Calculated properties

* monoclinic hafnium oxide, Y_{Hf}-Cu_{i}, charge -1, spin 1/2, about C1 symmetry, nucleus: Hf with 7 O at 2.04 to 2.26 Å, 4.28 Å from the atom with the most spin: r²SCAN on HSE06 geometries (remark: hardly checked against measurements for such a metal; this charge is never the stable one; the orbital term is left out, and may be large; the isotropic part lacks core polarization) A_iso(¹⁷⁷Hf) 39.7 MHz, axial part (A∥ − A_iso)/2 of the ¹⁷⁷Hf hyperfine tensor 1.14 MHz